Calculations on intermetallic CaPt3Ga4 (P4/mmm) with r2SCAN yield a states at the Fermi level per eV per atom of its element (Ca 3d) of 0.39, a states at the Fermi level per eV per atom of its element (Pt 5d) of 0.28, a states at the Fermi level per eV per atom of its element (Ga 4s) of 0.073 and a states at the Fermi level per eV per atom of its element (Ga 4p) of 0.36.
Calculations on intermetallic Mg8Cu2Zn (Immm) with r2SCAN yield a unscreened plasma energy of free electrons of 5.74 eV, a least unscreened plasma energy over polarisations of 5.21 eV, a lowest plasmon of 11.69 eV, a plasmonic quality −ε1/ε2 at 633 nm of 1.1, a sunlight absorbed by an opaque piece of 21 % and a daylight through a 10 nm film of 16 %.
Calculations on Sc5GaS4 (scandium gallium sulfide) (I4/m) with r2SCAN yield a resistivity times mean free path along worst axis of 21.6 ×10⁻¹⁶ Ω m².
With HSE06, we obtain for Ag3MnCl2F6 (C2/m) a calculated band gap of 0.05 eV.
Calculations on RuSi (ruthenium silicide) (Pnma) with r2SCAN yield a bulk modulus of 238 GPa.
Calculations on BaSnP (barium tin phosphide) (P4/nmm) with r2SCAN+rVV10 yield a resistivity times mean free path along worst axis of 72.5 ×10⁻¹⁶ Ω m².
Calculations on C6H12PN3S (R3m) with r2SCAN+rVV10 shifted to the HSE06 gap yield a refractive index at long wavelengths of 1.78, an electronic permittivity of 3.15, a refractive index at 589 nm of 1.80, a birefringence at long wavelengths of 0.193, a birefringence at 589 nm of 0.213 and a Abbe number of 41.
Calculations on La3Rh3Te4 (I-43d) with r2SCAN yield a states at the Fermi level of 1.41 per eV per atom.
With r2SCAN, we obtain for Y3Ni4Sn2Si2 (yttrium nickel tin silicide) (Immm) a shear modulus of 56.9 GPa, a Young's modulus of 146 GPa, a Poisson ratio of 0.28, a density of 6.72 g/cm³, a hydrostatic bulk modulus of 112 GPa and a universal anisotropy index of 0.25.
Calculations on Hf3Co6Si2 (hafnium cobalt silicide) (Im-3m) with r2SCAN with spin–orbit coupling yield a spin magnetisation of 0.35 T.
With r2SCAN, we obtain for intermetallic Mg2AgZnGa (P2_1/m) a colour CIELAB (L*) of 88, a colour CIELAB (a*) of 0.00, a colour CIELAB (b*) of -2 and a colour CIELAB (C*) of 2.
With r2SCAN, we obtain for Na7Al(CO3)2(HCO3)2F4 (P-1) a hole mass (at 29° from [1−10]) of 28 m_e and a hole mass (at 16° from [1−1−1]) of 31 m_e.
Calculations on La3AuS6 (lanthanum gold sulfide) (P-1) with r2SCAN+rVV10 yield a hole mass (at 4° from b) of 0.43 m_e, a hole mass (at 10° from the normal to the bc plane) of 6.0 m_e and a hole mass (at 4° from the normal to the ab plane) of 8.6 m_e.
Calculations on Pr5As2O10Cl (C2/m) with r2SCAN yield an electron mass (along c) of 0.72 m_e, an electron mass (normal to the bc plane) of 0.87 m_e and an electron mass (along b) of 0.93 m_e.
With r2SCAN, we obtain for intermetallic Pd3Pt3In2 (Pmmm) a permittivity at 633 nm (ε1) of -10 and a permittivity at 633 nm (ε2) of 29.
Calculations on TiMo2C2 (titanium molybdenum carbide) (C2/c) with r2SCAN yield a mean Bader charge (Ti) of 1.56 e, a mean Bader charge (Mo) of 0.89 e and a mean Bader charge (C) of -1.67 e.
Calculations on intermetallic NaSn2 (C2/m) with r2SCAN yield a bulk modulus of 30 GPa.
With r2SCAN+rVV10, we obtain for C4H6O2S4 (P-1) an energy above hull of 158 meV/atom, a cohesive energy of 4.21 eV/atom and a density of 1.77 g/cm³.
Calculations on TlSm2F7 (thallium samarium fluoride) (Cmmm) with r2SCAN shifted to the HSE06 gap yield a refractive index at 589 nm (along a) of 1.57, a refractive index at 589 nm (along b) of 1.58 and a refractive index at 589 nm (along c) of 1.57.
Calculations on intermetallic Pt4Cu (I4/m) with r2SCAN yield an elastic constant (C16) of -10.8 GPa.
Calculations on RbBiZn2Br8 (rubidium bismuth zinc bromide) (R-3) with r2SCAN+rVV10 shifted to the HSE06 gap yield a refractive index at 589 nm (across c) of 2.11 and a refractive index at 589 nm (along c) of 2.13.
Calculations on intermetallic La3Zn2Al9 (Immm) with r2SCAN yield a states at the Fermi level per eV per atom of its element (La 5d) of 0.47, a states at the Fermi level per eV per atom of its element (La 4f) of 0.073, a states at the Fermi level per eV per atom of its element (Zn 3d) of 0.012 and a states at the Fermi level per eV per atom of its element (Al 3p) of 0.17.
With HSE06, we obtain for CoCl2·2H2O (C2/m) a calculated least direct gap of 4.71 eV.
Calculations on Ba2SrZn2Ge2 (barium strontium zinc germanide) (R-3m) with r2SCAN+rVV10 yield an electrons per atom (filled shells, Ba 5p) of 6.0, a band centre from the Fermi level (filled shells, Ba 5p) of -14.34 eV, an electrons per atom (filled shells, Zn 3d) of 10, a band centre from the Fermi level (filled shells, Zn 3d) of -7.57 eV, an electrons per atom (filled shells, Ge 4s) of 1.7 and a band centre from the Fermi level (filled shells, Ge 4s) of -8.44 eV.
Calculations on intermetallic RuIr6Cu (P4/mmm) with r2SCAN yield a nearest neighbours (Ir–Ir) of 2.68 Å, a nearest neighbours (Ru–Ir) of 2.68 Å and a nearest neighbours (Ir–Cu) of 2.70 Å.
Calculations on intermetallic La8ZnBi5 (I-4) with r2SCAN+rVV10 yield a volume of 33.3 Å³ per atom.
Calculations on Na4BiSc3S8 (sodium bismuth scandium sulfide) (R-3m) with r2SCAN shifted to the HSE06 gap yield an onset of direct absorption at 1 per μm of 3.17 eV, a calculated onset above band gap of 0.57 eV, an onset of direct absorption at 10 per μm of 3.40 eV, a direct absorption at 589 nm of 0.00 per μm and an efficiency of an ideal solar cell 0.5 μm thick by direct absorption of 2.5 %.
Calculations on RbCa2Cl5 (rubidium calcium chloride) (Immm) with r2SCAN+rVV10 shifted to the HSE06 gap yield an onset of direct absorption at 1 per μm of 6.53 eV, a calculated onset above band gap of 0.29 eV, an onset of direct absorption at 10 per μm of 7.30 eV, a direct absorption at 589 nm of 0.00 per μm and an efficiency of an ideal solar cell 0.5 μm thick by direct absorption of 0.0 %.
Calculations on Ag2FeBr4 (silver iron bromide) (I-42m) with HSE06 yield a calculated band gap of 2.78 eV.
Calculations on CdBeBr4 (P-42c) with r2SCAN+rVV10 yield a distance to the next valence band of 0.07 eV.
With r2SCAN, we obtain for intermetallic Hf2CoCu (Fm-3m) a mean Bader basin volume (Hf) of 14.7 Å³, a mean Bader basin volume (Co) of 18.7 Å³ and a mean Bader basin volume (Cu) of 17.2 Å³.
Calculations on Ba2Ga3Al5 (P-4m2) with r2SCAN yield a formation energy of -0.38 eV per atom.